DFT results

Formula; Space group; Theory; Result
LiCaF3; Pnma; r2SCAN+rVV10; "volumetric mass density 3.24 g/cm^3; energy relative to competing phases 28 meV per atom; cohesive energy per atom 5.13 eV/atom"
Mn2Fe2Ge; Cmcm, No. 63; r²SCAN; atomic volume 13 Å^3/atom
CeIr3B2; P6/mmm; GGA-PBE; "largest atom-resolved magnetic moment 0.56 μ_B; magnetization 0.08 T; magnitude of the spin polarization at the Fermi level 49 %; magnetic energy difference ΔE = E_other − EFM (lowest-energy other order) 7 meV per magnetic atom"
Cs4RbBr5; R-3m, No. 166; r2SCAN+rVV10; atomic volume 38 Å^3/atom
CsFeCl3F; Pmma, No. 51; r2SCAN+U; atomic volume 25 Å^3/atom
YB3O6; R3, No. 146; HSE; calculated Eg^dir 6.89 eV
chalcopyrite BeSiN2; I-42d, No. 122; HSE; calculated Eg^dir 4.87 eV
K2HfI6; P-3m1, No. 164; r²SCAN; atomic volume 45 Å^3/atom